DFT results

Crystal & System & Theory & Remark & Result \\
\hline
ion-pair production in the gas phase (e + CF$_3$CH$_2$I → CH$_2$ICF$_2$⁺ + F⁻ + e) & parent molecule: 1,1,1-trifluoro-2-iodoethane & PBE0-D3(BJ)//ωB97X-D3(BJ) & not checked against measurements & 0 K thermochemical threshold energy 9.55 eV \\
N on O's site in amorphous In-Ga-Zn oxide (In:Ga:Zn = 2:3:1) & at an O site originally bonded to Ga at 1.94 Å, Ga at 2.06 Å, In at 2.23 Å, In at 2.37 Å & HISS & a learned potential made the glass; not checked against measurements, and a related check on crystals missed; one site in one model & energy change on filling the oxygen vacancy from ½N$_2$ (charge 0 before and -1 after, Fermi level at the conduction band edge, negative if favourable) -1.03 eV; energy change on filling the oxygen vacancy from ½N$_2$ (charge +2 before and -1 after, Fermi level at the conduction band edge, negative if favourable) -1.60 eV \\
a free-standing (001) film of 6 cation layers cut from tetragonal (P42/nmc) HfO2 & indexed on a 3.6 × 3.6 × 5.2 Å cell, with 3 H2O taken up on each face per 25 Å² cell & r2SCAN+rVV10 & not checked against measurements; the film left that phase as it relaxed, and what it became depends on the search; some molecules are loosely bound and turn easily; sensitive to the arrangement of H & mean bond distance from O to its 3 nearest-neighbor cations at the surface where the vacuum level is lower 2.07 angstrom; avg. O Bader charge (bound to 3 cations, lower-E$_{vac}$ face) -1.30 e; mean bond length of OH with 1 nearest-neighbour cation at the face of lower vacuum energy 2.13 angstrom; mean net charge per OH from Bader analysis (bound to 1 cation, lower-vacuum-level face) -0.69 e; mean length of the bonds from μ_2-OH to cations on the lower-vacuum-level face 2.11 angstrom; average Bader charge of OH bridging 2 cations on the termination with the lower vacuum level -0.66 e \\
gaseous MoCpMe(CO) & name: carbonyl(cyclopentadienyl)(methyl)molybdenum & binary-encounter-Bethe (BEB) theory on Hartree-Fock orbitals with an ωB97M-V threshold & not checked against measurements; Hartree-Fock's electronic state may differ from DFT's; a ground state's spin is unsure & 50 eV total electron ionisation (EI) cross-section 19.8 Å²; 70 eV total electron ionisation (EI) cross-section 21.1 Å²; 100 eV total electron ionisation (EI) cross-section 20.7 Å²; 200 eV total electron ionisation (EI) cross-section 16.6 Å²; 500 eV total electron ionisation (EI) cross-section 9.84 Å²; 1000 eV total electron ionisation (EI) cross-section 5.99 Å² \\
Sb_Ni substitutional defect 0.7 Å beneath the Ni-terminated (100) surface of δ-Ni$_2$Si & lattice constants ordered b < a < c, antimony displaced from the site upon relaxation & r2SCAN+rVV10 on rescaled rev-vdW-DF2 geometries & the same calculation in rev-vdW-DF2 missed its lab check on pure metals; reference state: a host atom moved far off its site; reference state: metastable, as a structure with a displaced host atom lies lower & ΔE$_{seg}$ (this site minus the equivalent site at 3.8 Å depth) -3.52 eV \\
FSG dielectric (SiOF) with [F] = 7 at.% (Si$_{36}$F$_8$O$_{68}$) & one He atom, guest stationary in the most stable position of one cell, its centre 3.17 Å from the nearest atom of the empty glass, nearest guest–host pair He–O at 3.18 Å & r2SCAN+rVV10 & the glass is a bond-switching model & harmonic vibrational frequency of the guest's highest mode with the glass atoms frozen 70 cm⁻¹ \\
low-density amorphous InGaZnO$_4$ (4.75 g/cm³) & O atom (neighbours Ga at 1.82 Å (which has 4 O), Zn at 1.95 Å (4 O), In at 2.08 Å (5 O)), quenched sample no. 4, free of defects & HSE06 ΔSCF on r2SCAN geometries & not checked against measurements; a learned potential made the glass & XPS chemical shift ΔE$_b$ of the O 1s level relative to its mean in the defect-free film 0.18 eV \\
Si(100)-(2×1):H with one H on each dimer atom & etch step (*Si)2(*SiH)SiH + H2O2(g) → (*Si)2SiH(OH) + *SiH(OH) (H2O2 breaking the Si-Si dimer bond), surface unit cell of 1.18 nm² & rev-vdW-DF2//r2SCAN+rVV10 & r2SCAN+rVV10 missed its lab check on barriers; a higher saddle may lie on the way; a lower path may exist; other bonds change too; the etchant has already bound at the start; the saddle may be that of another motion & forward barrier measured from an intermediate 1.73 eV; apparent activation barrier relative to the separated reactants 0.49 eV \\
α-cristobalite SiO2(101) with 4.9 single silanols per nm² & band of the bend of OH bonded to Si (the 2nd highest in wavenumber of 3 such; one mode per cell) at the reacting site after the step O-H* + HfCp(NMe2)3 → O-Hf(C5H5)(NMe2)2* + HNMe2, 1.6 nm² cell & PBEsol & not checked against measurements; the product may have lower forms; rough, from few k-points & in-plane infrared intensity I$_x$ + I$_y$ per cell 3.8 km/mol \\
gas-phase reaction YCp2(NCO) → YCp2 + NCO & - & PBE0-D3(BJ) & not checked against measurements & ΔH$_{diss}$(298 K) of the bond 523.4 kJ/mol; reaction entropy change at 298 K, 1 bar 155 J/(mol K) \\
gaseous Cr(CO)5⁺ & doublet, cation of: pentacarbonylchromium & ωB97X-D3(BJ) & a ground state's spin is unsure & zero-point energy correction 1.103 eV \\
(Zn, Ti)-codoped AlN in the rocksalt structure (4.17% and 4.17% of cation sites, respectively) & zero stress, one Al$_{44}$Zn$_2$Ti$_2$N$_{48}$ special quasirandom structure (SQS) & PBEsol & the same calculation in r2SCAN+rVV10 missed its lab check & relative energy with respect to the wurtzite phase 210.6 meV per formula unit \\
surface reaction of acac ligands with adsorbed HCOOH to adsorbed Hacac and HCOO on Ru(0001) & Hacac: acetylacetone (enol), acac: acetylacetonate & RPBE//rev-vdW-DF2 & not checked against measurements & ΔE$_r$ (each adsorbed species calculated separately) -0.38 eV \\
vacant O site with 2 N occupying 2 adjacent O sites, near the amorphous Al$_2$O$_3$/amorphous InGaZnO$_4$ interface & depth in a-Al$_2$O$_3$ = 0.6 Å, relative to interface 1 & HSE06 & one site in one model & net spin moment, q = 0 0.00 μB \\
an O vacancy near the interface of amorphous HfO2 on amorphous In2O3 & 1.0 Å into the amorphous HfO2 from interface 1, total charge 0, reaction: the O vacancy + H2 → 2 H on its cations & HSE06 & one path at one site in one model; an end point may not be fully relaxed; may include a change elsewhere in the stack; the path dips below its start; not checked against measurements & initial-state energy relative to the isolated neutral site and gas-phase H$_2$ 0.88 eV \\
amorphous In-Ga-Zn-O (In:Ga:Zn = 1:3:2) & O atom (bonded to 3 In and 1 Ga; 3.23 Å from the defect) at interstitial H (charge +1; as a hydroxyl; nearest metals Zn at 2.4 Å, In at 2.5 Å, In at 2.8 Å, Ga at 2.9 Å and Zn at 2.9 Å) & r2SCAN & such values missed their lab check; a learned potential made the glass & C_Q(¹⁷O) -2.63 MHz; EFG asymmetry parameter η 0.61 \\
gas-phase dissociative electron attachment e⁻ + SnHEt3 → SnHEt2⁻ + C2H5 & - & PBE0-D3(BJ)//ωB97X-D3(BJ) & not checked against measurements & 0 K thermochemical threshold energy 1.06 eV \\
pristine Cu(100) surface & etch step CHF3(g) → CHF2 (on 1 Cu) + F (on 3 Cu) (CHF3 breaking its C-F bond), surface unit cell of 1.01 nm² & r2SCAN+rVV10 & not checked against measurements & energy of adsorption before the reaction step (negative if bound) -0.24 eV; reaction energy with the separated reactants as the zero of energy -0.30 eV \\
SiO$_2$/Si(001) (model 3) & Si atom (bonded to 4 O at 1.60 to 1.65 Å; 4.8 Å from the defect's centre; 3.0 Å into the amorphous SiO2 from the interface) at interstitial H (charge +1; 4.8 Å into the amorphous SiO2 from the interface) in a stack & r2SCAN ΔSCF on HSE06 geometries & atoms' shifts narrowly missed their lab check; one small model of the interface; the frozen core made Si's shifts 12% too large in test molecules; includes this model's interface dipole & Si 2p XPS chemical shift from the mean binding energy inside the defect-free silicon 4.66 eV \\
solid Ga(Me)3 & molecular crystal, SG C2/c, 8 f.u./primitive cell & rev-vdW-DF2 & this method missed its lab check on differences between like compounds; melting and decomposition are ignored; this method overstates metal-organics' vapor pressures, on average over tenfold; a very soft mode may overstate the entropy and pressure; this functional's sublimation energies depend on the pseudopotentials & decimal logarithm of the saturated vapour pressure in Pa at -125 °C -2.4; decimal logarithm of the saturated vapour pressure in Pa at -75 °C 1.9; decimal logarithm of the saturated vapour pressure in Pa at -25 °C 4.4; decimal logarithm of the saturated vapour pressure in Pa at 25 °C 6.0; temperature for a sublimation pressure of 1 Torr 202 K \\
gaseous Si(OH)(OtBu)3 & name: tris(tert-butoxy)(hydroxy)silane & ωB97M-V//ωB97X-D3(BJ) & not checked against measurements & vertical ionisation energy (VIE) 9.73 eV; adiabatic ionisation potential (AIP) 9.00 eV \\
the gas-phase dissociation SiI(OMe)3 → SiI(OMe)2 + OCH3 & - & PBE0-D3(BJ)//ωB97X-D3(BJ) & not checked against measurements & bond dissociation energy at 0 K 4.80 eV \\
surface reaction COH_ads → OH_ads + C$_{ads}$ at the Al-terminated (100) surface of RuAl & - & optB88-vdW//rev-vdW-DF2 & the same calculation in rev-vdW-DF2 missed its lab check & activation barrier relative to the adsorbed reactant 0.01 eV \\
product complex of the gas-phase reaction SiCl(CH3)3 + Si(OH)3(Si(OH)3) → Si(CH3)3(Si(OH)3) + SiCl(OH)3 & singlet; second reactant: a molecular model of an oxygen vacancy, which is an Si-Si bond; surface modeled: silica & ωB97X-D3(BJ) & - & Si–Cl separation for the bond created by the reaction 2.06 angstrom; Mayer bond index of the Si-Cl bond that the reaction creates 1.10 \\